Calculated properties

Ca₄GeTe₂S₃ in C2, #5 by TPSS -> heat of formation -1.6 eV per atom
In3AsSSe2 in Pmn21 by SevenNet-l3i5 (machine-learned potential) -> heat of formation -0.4 eV per atom